First-principles data

## monoclinic Bi2Sb2Se3S3 [Pm, no. 6]
r2SCAN+D3(BJ) results
electron band mass: 0.22 mₑ

## rhombohedral CoFe4 (0001) [R-3m, no. 166], 12.3 Å thick layer
SevenNet-l3i5 (machine-learned potential) results
surface energy σ: 2.29 J m⁻²

## orthorhombic Nb6BC3 [Amm2, no. 38]
r2SCAN results
formation energy per atom: -0.37 eV/atom

## monoclinic BiNa2SbO4 [C2, no. 5]
PBE results
hole effective mass mh* harmonically averaged over directions: 1.027 mₑ
polycrystalline shear modulus in the Voigt-Reuss-Hill approximation: 20.96 GPa
polycrystalline Young's modulus (Hill): 52.76 GPa
highest Γ-point phonon frequency of the simulation cell: 564.1 cm⁻¹
excess enthalpy over a mechanical mixture of C2/c NaBiO2 and C2/c NaSbO2: -0.930 meV atom⁻¹
Poisson's ratio (Voigt–Reuss–Hill average): 0.259